| formula | space group | case | method | remark | result |
|---|---|---|---|---|---|
| hafnium zirconium molybdenum carbide (Hf₂Zr₂MoC₅) | R3m | neutral Vac_C (site 1 of 5), periodic cell with 30 atoms | r2SCAN+SOC | - | near-Fermi-level density of states (DOS, window half-width ≈ 0.4 eV) 0.254 states/eV per atom |
| Al1 C2 Nb4 P1 | P-6m2 | neutral Al_Nb (site 1 of 2), periodic cell with 32 atoms | PBEsol | - | near-Fermi-level density of states (DOS, window half-width ≈ 0.4 eV) 0.381 states/eV per atom |
| HfTi5C3 | C2/m | neutral C vacancy (site 1 of 4), 36-atom cell | PBEsol | - | near-Fermi-level density of states (DOS, window half-width ≈ 0.4 eV) 0.738 states/eV per atom |
| scandium titanium rhodium boride (Sc₂TiRh₅B₂) | P4/mbm | Ta_Sc, 1 out of 8 | r2SCAN | - | near-Fermi-level density of states (DOS, window half-width ≈ 0.4 eV) 0.367 states/eV per atom |
| 4Hb-TaS2 | P63/mmc | Te substituting for Ta (site 1 of 2), 8.33% Te | HISS | - | near-Fermi-level density of states (DOS, window half-width ≈ 0.4 eV) 0.446 states/eV per atom |
| intermetallic Ti₅Cu₃ | P4/mmm | - | r2SCAN | - | near-Fermi-level density of states (DOS, window half-width ≈ 0.4 eV) 0.849 states/eV per atom |
| intermetallic ScCoZn | P31m | neutral Hᵢ, periodic cell with 27 atoms | optPBE-vdW | - | near-Fermi-level density of states (DOS, window half-width ≈ 0.4 eV) 0.733 states/eV per atom |
| Mo1 S2 Te2 Zr1 | P3m1 | Nb_Mo, 1 out of 4 | rVV10 | - | near-Fermi-level density of states (DOS, window half-width ≈ 0.4 eV) 0.462 states/eV per atom |
| Hf2RuGe2 | P4/mbm | neutral Ru vacancy, 30-atom cell | r2SCAN | - | near-Fermi-level density of states (DOS, window half-width ≈ 0.4 eV) 0.332 states/eV per atom |
| Cu3AsSe4 | I-42m | Bi substituting for As, 1 in 4 | HSE06 | - | near-Fermi-level density of states (DOS, window half-width ≈ 0.4 eV) 0.123 states/eV per atom |
| yttrium scandium niobium germanide (YScNb₂Ge₂) | P4mm | neutral Vac_Ge (next to 4 Nb, 1 Sc and 4 Y), periodic cell with 24 atoms | r2SCAN-L | - | near-Fermi-level density of states (DOS, window half-width ≈ 0.4 eV) 0.908 states/eV per atom |
| intermetallic Fe₅Co₇Pt₂ | C2/m | neutral Fe_Co (next to 6 Co, 7 Fe and 1 Pt), periodic cell with 28 atoms | PBEsol | doubtful: it relaxed to a cell whose proportions differ from the given one's by over 8% | near-Fermi-level density of states (DOS, window half-width ≈ 0.4 eV) 0.892 states/eV per atom; spin polarization around the Fermi energy -44.85 %; net magnetic moment of the simulation cell (spin only) 52.38 μ_B; largest on-site spin moment 2.753 μ_B |
| intermetallic CrPdAu₂ | P4/mmm | neutral Pd_Au, periodic cell with 32 atoms | PBEsol | - | near-Fermi-level density of states (DOS, window half-width ≈ 0.4 eV) 0.708 states/eV per atom; spin polarization around the Fermi energy 82.07 %; net magnetic moment of the simulation cell (spin only) 32.12 μ_B; largest on-site spin moment 3.569 μ_B |
| Al2 C3 N3 Ti8 | P3m1 | O_N (site 2 of 3), dopant: O, 16.7% | MS-PBEl | - | near-Fermi-level density of states (DOS, window half-width ≈ 0.4 eV) 0.385 states/eV per atom |
| intermetallic SrMg₄Pd₂ | P4₂/mnm | neutral Vac_Pd, periodic cell with 28 atoms | HISS | - | near-Fermi-level density of states (DOS, window half-width ≈ 0.4 eV) 0.372 states/eV per atom |
| Mg2IrAl3 | R-3m | - | MS-PBEl | - | near-Fermi-level density of states (DOS, window half-width ≈ 0.4 eV) 0.344 states/eV per atom |
| BaPdSi | P213 | Ge substituting for Si, 1 in 8 | PBEsol | - | near-Fermi-level density of states (DOS, window half-width ≈ 0.4 eV) 0.344 states/eV per atom |
| intermetallic UPd₂Al₃ | P6/mmm | neutral Vac_U, periodic cell with 36 atoms | HSE06 | not the ground state | near-Fermi-level density of states (DOS, window half-width ≈ 0.4 eV) 0.388 states/eV per atom; spin polarization around the Fermi energy 2.23 %; net magnetic moment of the simulation cell (spin only) 14.1 μ_B; largest on-site spin moment 2.528 μ_B |
| intermetallic Ag₉ZnIn₂ | P4/mmm | - | HISS | - | near-Fermi-level density of states (DOS, window half-width ≈ 0.4 eV) 0.243 states/eV per atom |
| NiAs-type IrSn | - | Zr_Sn, dopant: Zr, 12.5% | r2SCAN+SOC | - | near-Fermi-level density of states (DOS, window half-width ≈ 0.4 eV) 0.495 states/eV per atom |
| palladium gallium arsenide (Pd₇GaAs₂) | I4/mmm | neutral Vac_As, periodic cell with 30 atoms | MS1 | - | near-Fermi-level density of states (DOS, window half-width ≈ 0.4 eV) 0.389 states/eV per atom |
| FePt3 | P4/mmm | W substituting for Fe, 1 in 8 | PBEsol | - | near-Fermi-level density of states (DOS, window half-width ≈ 0.4 eV) 0.927 states/eV per atom; spin polarization around the Fermi energy -5.41 %; net magnetic moment of the simulation cell (spin only) 4.764 μ_B; largest on-site spin moment 3.325 μ_B |
| intermetallic CaMg₁₄Zr | P4/mmm | neutral Oᵢ, periodic cell with 32 atoms | r2SCAN-L | - | near-Fermi-level density of states (DOS, window half-width ≈ 0.4 eV) 0.553 states/eV per atom |
| Ir4Si5 | P21/m | Sb substituting for Ir (next to 3 Ir and 7 Si), 1 in 16 | PBEsol | - | near-Fermi-level density of states (DOS, window half-width ≈ 0.4 eV) 0.205 states/eV per atom |
| ScCu2Al3 | P6/mmm | - | OFR2 | - | near-Fermi-level density of states (DOS, window half-width ≈ 0.4 eV) 0.302 states/eV per atom |
| ordered Sn₀.₁₈₇₅Ge₀.₄₃₇₅Si₀.₃₇₅ | Cm | Al_Ge (site 2 of 7), 1 out of 14 | HSE06 | - | near-Fermi-level density of states (DOS, window half-width ≈ 0.4 eV) 0.083 states/eV per atom |
| titanium vanadium antimonide (Ti₁₀VSb₅) | C2 | neutral Va_Sb (next to 8 Ti and 2 V), periodic cell with 32 atoms | r2SCAN | doubtful: the average over energy may be far from the value at the Fermi level itself, and can even change the other way | near-Fermi-level density of states (DOS, window half-width ≈ 0.4 eV) 0.970 states/eV per atom |
| bismuth oxytelluride | I4/mmm | N_Te, 1 out of 5 | HSE06 | doubtful: a missing or small moment may come from starting with too little spin, or none | near-Fermi-level density of states (DOS, window half-width ≈ 0.4 eV) 0.204 states/eV per atom |
| Fe7PtNi6 | P4/mmm | - | SCAN+rVV10 | - | near-Fermi-level density of states (DOS, window half-width ≈ 0.4 eV) 0.622 states/eV per atom; spin polarization around the Fermi energy -53.42 %; largest on-site spin moment 2.937 μ_B |
| palladium trifluoride | R-3c | - | TPSS | - | near-Fermi-level density of states (DOS, window half-width ≈ 0.4 eV) 0.521 states/eV per atom |
| ordered CaIn₀.₅Ga₁.₅Al₂ | P-4m2 | neutral Vac_Ga (4-fold site), periodic cell with 40 atoms | HSE06 | - | near-Fermi-level density of states (DOS, window half-width ≈ 0.4 eV) 0.232 states/eV per atom |
| intermetallic Co₂Pt₆Ni | Fmmm | - | HLE17 | - | near-Fermi-level density of states (DOS, window half-width ≈ 0.4 eV) 0.640 states/eV per atom; spin polarization around the Fermi energy -38.43 %; largest on-site spin moment 2.145 μ_B |